DFT results

Ca6Bi3P (P21/c, No. 14) was studied in r²SCAN+rVV10, where its energy separation ΔE to the next valence band equals 0.05 eV.

Within r²SCAN+rVV10, CsK2InCl6 (R3, No. 146) is found to have an energy separation ΔE to the next valence band of 0.01 eV.

sodium permanganate (P21/c, No. 14) was studied in DFT (r2SCAN), where its energy separation ΔE to the next valence band equals 0.00 eV.

ordered Cs0.5Rb0.375Na0.125F (R-3m, No. 166) was studied in DFT (r2SCAN), where its energy separation ΔE to the next valence band equals 0.00 eV.

La6Ge3S14 (P3, No. 143) was studied in DFT (r2SCAN), where its energy separation ΔE to the next valence band equals 1.07 eV.

Within DFT (r2SCAN), Ag2RhF5 (Cmcm, No. 63) is found to have an energy separation ΔE to the next valence band of 0.00 eV.

Ac2NHTe (I-4m2) was studied in DFT (r2SCAN), where its energy separation ΔE to the next valence band equals 0.59 eV.

SbI2F6 (P-1, No. 2) was studied in r²SCAN+rVV10, where its energy separation ΔE to the next valence band equals 0.47 eV.

Within r²SCAN+rVV10, C7H7N3O6 (P-1) is found to have an energy separation ΔE to the next valence band of 0.00 eV.

Within r²SCAN+rVV10, AuPS4 (P-1, No. 2) is found to have an energy separation ΔE to the next valence band of 0.57 eV.

CuAl5Te8 (P-42m, No. 111) was studied in r²SCAN+rVV10, where its energy separation ΔE to the next valence band equals 0.00 eV.

Within r²SCAN+rVV10, C26H36Cd2N2S6 (P-1) is found to have an energy separation ΔE to the next valence band of 0.01 eV.

BiRhSe (P213, No. 198) was studied in DFT (r2SCAN), where its energy separation ΔE to the next valence band equals 0.29 eV.

Within r²SCAN+rVV10, RbBiSeS (R3m, No. 160) is found to have an energy separation ΔE to the next valence band of 0.42 eV.

BaSr2As4 (Fdd2, No. 43) was studied in r²SCAN+rVV10, where its energy separation ΔE to the next valence band equals 0.00 eV.

Within r²SCAN+rVV10, CdSeCl (P2/m, No. 10) is found to have an energy separation ΔE to the next valence band of 0.15 eV.

CaSnSe2 (P4/nmm, No. 129) was studied in r²SCAN+rVV10, where its energy separation ΔE to the next valence band equals 0.07 eV.

monoclinic LiYO2 was studied in DFT (r2SCAN), where its energy separation ΔE to the next valence band equals 0.00 eV.

Within r²SCAN+rVV10, C12H16AgClN4O6 (P-421c, No. 114) is found to have an energy separation ΔE to the next valence band of 0.00 eV.

Within DFT (r2SCAN), CaTi2TeO8 (C2/m, No. 12) is found to have an energy separation ΔE to the next valence band of 0.50 eV.

Within r²SCAN+rVV10, FrIn3Cl8 (P-3m1, No. 164) is found to have an energy separation ΔE to the next valence band of 1.14 eV.

Within DFT (r2SCAN), Ag2S (P4/nmm) is found to have an energy separation ΔE to the next valence band of 0.00 eV.

SrGe6N8 (Imm2, No. 44) was studied in DFT (r2SCAN), where its energy separation ΔE to the next valence band equals 0.16 eV.

Within r²SCAN+rVV10, C2H8NO6P (P21/c, No. 14) is found to have an energy separation ΔE to the next valence band of 0.00 eV.